Cu2O (space group Pn-3m) (+6.75% shear strain between [001] and [110]) was studied in revPBE, where its E_strain equals 0.709 meV per atom and its shear stress τ equals 0.284 GPa.
Within LDA, Al3La2O9Y (space group No. 164) is found to have a hole effective mass mh* harmonically averaged over directions of 0.846 m_e.
NiTe2Zr6 (space group No. 189) was studied in rSCAN, where its average volume per atom equals 21.2 A^3/atom.
CoNiPd (space group No. 156) was studied in PBEsol, where its average volume per atom equals 12.0 A^3/atom.
Ba2HfO6Zr (space group No. 123) was studied in PET-MAD-S 1.6 (machine-learned potential), where its elastic stiffness constant C44 equals 90.79 GPa.
strontium aluminum niobate (Sr2AlNbO6) (space group No. 123) (+1.5% strain applied along the [100] axis) was studied in r2SCAN, where its E_strain equals 2.386 meV per atom and its uniaxial stress (tension positive) equals 4.371 GPa.
Within PET-OMat-S (machine-learned potential), BGaN3Sc (space group No. 156) is found to have an average volume per atom of 10.8 A^3/atom.
Within HSE06@PBE, ordered Mg0.5Zn0.5O (space group No. 31) is found to have a calculated band-gap energy of 3.53 eV. Experiment gives Mg0.5Zn0.5O (alloy) a band gap of 4.5 eV (film, metastable solid solution).
Within BLYP, NbSi4Zr (space group No. 38) is found to have a density of states within about 0.2 eV of the Fermi energy of 0.441 states/eV per atom.
CsCl-type RuSi was studied in PET-OMAD-S (machine-learned potential), where its formation energy equals -0.72 eV per atom. In experiments on RuSi (phase not stated), the formation enthalpy is -84.5 kJ/mol (298 K).
CdHgSSe (space group P3m1) (-1.6% uniaxial strain along [0001]) was studied in PBEsol, where its average volume per atom equals 26.7 A^3/atom.
Within PET-OMat-S (machine-learned potential), AuHf2 (space group No. 139) (remark: without LO-TO splitting) is found to have a highest Γ-point phonon frequency of 163 cm-1.